Simulation summary

DFT-PBEsol run on hexagonal GaP(11-20), t_film = 9.6 Å finished: E_surf = 0.78 J/m² [expt.: GaP (F-43m): surface energy 2 J/m² (single crystal, (111) face, indentation bend fracture)]
MACE-MPA-0 (machine-learned potential) run on Co [Fm-3m], (001) surface, 6.9 Å film finished: E_surf = 2.61 J/m² [expt.: Co (Fm-3m): mean surface energy 2.282 J/m² (high temperature, near melting point)]
PET-MAD-S 1.6 (machine-learned potential) run on CdZnPF(11-20) [P-6m2], t_film = 4.0 Å finished: E_surf = 0.36 J/m²
DFT-PBE run on YNiAl [P-62m], (10-10) surface, 6.0 Å film finished: E_surf = 1.44 J/m²
DFT-PBE run on ZrAlN2 [P-3m1], (10-10) surface, 5.2 Å film finished: E_surf = 1.61 J/m²
PET-MAD-S 1.6 (machine-learned potential) run on omega-Zr(0001) [P6/mmm], t_film = 8.4 Å finished: E_surf = 2.25 J/m² [expt.: Zr (α (hcp), P63/mmc): mean surface energy 1.9 J/m²]
DFT-r2SCAN run on Cs2O(11-20) [R-3m], t_film = 8.5 Å (remark: doubtful: it includes the strain energy of another functional's geometry) finished: E_surf = 0.19 J/m²
DFT-PBEsol run on RhCo2 [P-3m1], (10-10) surface, 9.0 Å film (remark: doubtful: it includes the strain energy of another functional's geometry) finished: E_surf = 2.90 J/m²
DFT-PBEsol run on CaMn2Ge2(1 0 0) [I4/mmm], t_film = 7.9 Å finished: E_surf = 1.62 J/m²
DFT-PBE run on InGaPSb(11-20) [P3m1], t_film = 6.3 Å (remark: doubtful: it includes the strain energy of another functional's geometry) finished: E_surf = 0.23 J/m²
rev-vdW-DF2 run on AlInO3 [P63/mmc], (10-10) surface, 5.7 Å film (remark: doubtful: it includes the strain energy of another functional's geometry) finished: E_surf = 1.04 J/m²
rigid-ion Morse (force field) run on MgZn3O4(1 0 0) [Imm2], t_film = 5.2 Å finished: E_surf = 1.15 J/m²